a collision-limit estimate on CCSD(T)//PBE0-D3(BJ) run on gas-phase reaction Ge(OMe)2 → Ge(OMe) + OMe (remark: not checked against measurements) finished: log10(k∞,max/s⁻¹) at 200 °C = -24.4, log10(k∞,max/s⁻¹) at 300 °C = -16.9, log10(k∞,max/s⁻¹) at 400 °C = -11.7
a collision-limit estimate on PBE0-D3(BJ) run on the gas-phase reaction Mo(CO)5(NMe3) → Mo(CO)5 + NMe3 (remark: not checked against measurements) finished: log10(k∞,max/s⁻¹) at 200 °C = 4.2, log10(k∞,max/s⁻¹) at 300 °C = 6.7, log10(k∞,max/s⁻¹) at 400 °C = 8.4
a collision-limit estimate on CCSD(T)//PBE0-D3(BJ) run on the gas-phase reaction LuI3 → LuI2 + I (remark: not checked against measurements) finished: log10(k∞,max/s⁻¹) at 200 °C = -23.2, log10(k∞,max/s⁻¹) at 300 °C = -16.2, log10(k∞,max/s⁻¹) at 400 °C = -11.2
a collision-limit estimate on CCSD(T)//PBE0-D3(BJ) run on the gas-phase reaction Zn(OH) → Zn + OH (remark: not checked against measurements) finished: log10(k∞,max/s⁻¹) at 200 °C = -4.8, log10(k∞,max/s⁻¹) at 300 °C = -1.4, log10(k∞,max/s⁻¹) at 400 °C = 1.0
a collision-limit estimate on ωB97M-V//PBE0-D3(BJ) run on gas-phase reaction HfEt(OMe)3 → HfEt(OMe)2 + OMe (remark: not checked against measurements) finished: log10(k∞,max/s⁻¹) at 200 °C = -36.8, log10(k∞,max/s⁻¹) at 300 °C = -26.9, log10(k∞,max/s⁻¹) at 400 °C = -19.9
a collision-limit estimate on CCSD(T)//PBE0-D3(BJ) run on gas-phase reaction [InH2Cl]2 → 2 InH2Cl (remark: not checked against measurements) finished: log10(k∞,max/s⁻¹) at 200 °C = 3.4, log10(k∞,max/s⁻¹) at 300 °C = 6.0, log10(k∞,max/s⁻¹) at 400 °C = 7.7
a collision-limit estimate on r²SCAN-D4//PBE0-D3(BJ) run on gas-phase reaction TaMeF4 → TaMeF3 + F (remark: not checked against measurements) finished: log10(k∞,max/s⁻¹) at 200 °C = -48.1, log10(k∞,max/s⁻¹) at 300 °C = -36.6, log10(k∞,max/s⁻¹) at 400 °C = -28.5
a collision-limit estimate on PBE0-D3(BJ) run on the gas-phase reaction AlEt3(NCMe) → AlEt3 + MeCN, NCMe: acetonitrile (remark: not checked against measurements) finished: log10(k∞,max/s⁻¹) at 200 °C = 9.1, log10(k∞,max/s⁻¹) at 300 °C = 10.6, log10(k∞,max/s⁻¹) at 400 °C = 11.6
a collision-limit estimate on ωB97M-V//PBE0-D3(BJ) run on the gas-phase reaction SbCl2(NHMe) → SbCl2 + NHMe (remark: not checked against measurements) finished: log10(k∞,max/s⁻¹) at 200 °C = -9.4, log10(k∞,max/s⁻¹) at 300 °C = -4.5, log10(k∞,max/s⁻¹) at 400 °C = -1.1
a collision-limit estimate on r²SCAN-D4//PBE0-D3(BJ) run on gas-phase reaction ZrCl(NH2)3 → ZrCl(NH2)2 + NH2 (remark: not checked against measurements) finished: log10(k∞,max/s⁻¹) at 200 °C = -25.6, log10(k∞,max/s⁻¹) at 300 °C = -18.0, log10(k∞,max/s⁻¹) at 400 °C = -12.7
a collision-limit estimate on ωB97M-V//PBE0-D3(BJ) run on gas-phase reaction MoCl3(NH2)2 → MoCl3(NH2) + NH2 (remark: not checked against measurements) finished: log10(k∞,max/s⁻¹) at 200 °C = -5.8, log10(k∞,max/s⁻¹) at 300 °C = -1.4, log10(k∞,max/s⁻¹) at 400 °C = 1.7
a collision-limit estimate on ωB97M(2)//PBE0-D3(BJ) run on the gas-phase reaction GaMe2I → GaMeI + Me (remark: not checked against measurements) finished: log10(k∞,max/s⁻¹) at 200 °C = -16.2, log10(k∞,max/s⁻¹) at 300 °C = -10.1, log10(k∞,max/s⁻¹) at 400 °C = -5.9